Calculated properties

Formula, System, Theory, Shortest C–Rh bond length between adsorbate and surface [Å], Shortest O–Rh bond length between adsorbate and surface [Å], Maximum C-H bond length within the adsorbate [Å], Carbon–carbon bond length in the adsorbate [Å], Internal C-O bond length of the adsorbate [Å], Internal O-H bond length of the adsorbate [Å]
CH2CH2OH adsorbed on Rh(111) precovered with 2.5 Me-amd per nm², "1.57 nm² cell, Me-amd: N,N'-dimethylacetamidinate", rev-vdW-DF2, 2.11, 2.30, 1.11, 1.51, 1.45, 1.00